At the r²SCAN+rVV10 level, hexagonal Pd₆NbTa in P6̄m2, No. 187 shows an E_form of -0.44 eV/atom.

According to PET-MAD-S 1.6 (machine-learned potential), monoclinic WNbTaZrS₈ in Cm, No. 8 (remark: doubtful: it includes the strain energy of another functional's geometry) has an E_form of -1.22 eV/atom.

At the LDA level, monoclinic Al₂InScO₆ in Cm, No. 8 (remark: doubtful: it includes the strain energy of another functional's geometry) shows an E_form of -3.09 eV/atom.

At the PBEsol level, monoclinic LuS₂ in C2/m, No. 12 shows an E_form of -1.73 eV/atom.